Computed values

r²SCAN run on hexagonal MgCuO₂ in No. 187 finished: E_form = -1.76 eV atom⁻¹
PBE run on Sc2Ba2CuO6 in I4/mmm finished: E_form = -2.37 eV atom⁻¹
PBE run on tetragonal ZrVC₂ in No. 123 finished: E_form = -0.50 eV atom⁻¹
PBEsol run on In5Ga2PAs6 in R3m finished: E_form = -0.21 eV atom⁻¹